tetragonal MgIn2GeN4 (space group I-42m, tetragonal) by DD-PBE0 -> computed band gap 1.8 eV
antiperovskite Sc3InN (space group Pm-3m, cubic) by r2SCAN+D3(BJ) -> computed band gap 0.0 eV
InGaAl2N4 (space group R3m), -2.4% biaxial strain in the (0001) plane by DFT (LDA) -> computed band gap 1.0 eV
rhombohedral LaY2Si6 (space group R-3m, rhombohedral) by WC -> computed band gap 0.0 eV